* amorphous form of InGaZnO4, Zn atom (neighbours O at 1.93, 2.01 and 2.06 Å; H at 1.89 Å; nearest metal In at 2.79 Å; 1.77 Å from the defect) at an O vacancy holding one H (charge 0; as H on metal; the missing O was bonded to 3 In and 1 Zn; nearest metals Zn at 1.8 Å, In at 1.9 Å, In at 2.3 Å, In at 2.3 Å and Ga at 3.5 Å): HSE06 on r2SCAN geometries (remark: a learned potential made the glass; it may ionize in a larger cell; this form is never the stable one in HSE06) local s spin magnetization inside the PAW sphere 0.024 electrons, spin-up minus spin-down p occupancy of the atom's PAW sphere 0.021 electrons, local d spin magnetization in the PAW sphere 0.013 electrons